The (100) surface of Ti2Ni2Sn (P42/mnm) (6.7 Å film) was studied in HISS, where its computed bandgap equals 0.00 eV. the D024 ZrPt3 (0001) surface (No. 194) (slab thickness = 6.9 Å) was studied in HSE06 hybrid DFT, where its computed bandgap equals 0.00 eV. FePd2Au (No. 123) was studied in HSE06 hybrid DFT, where its computed bandgap equals 0.00 eV. the GeTe2 (1 1 0) surface (No. 122) (slab thickness = 12.4 Å) was studied in HSE06 hybrid DFT, where its computed bandgap equals 0.63 eV. As measured, GeTe2 (phase not stated) has an optical gap of 0.82 eV (film, annealed at 100 °C, partly crystallised, Tauc plot).